First-principles data

Calculations on La3AgN (Cmcm) with r²SCAN+rVV10 yield a 400–700 nm absorption cross section per volume of a sphere in water in the small-particle limit of 29 μm²/μm³ and a 700–1350 nm absorption cross section per volume of a sphere in water in the small-particle limit of 6.2 μm²/μm³.
Calculations on Hg2SnGeAs4 (I-4) with r²SCAN+rVV10 yield a 400–700 nm absorption cross section per volume of a sphere in water in the small-particle limit of 11 μm²/μm³ and a 700–1350 nm absorption cross section per volume of a sphere in water in the small-particle limit of 3.3 μm²/μm³.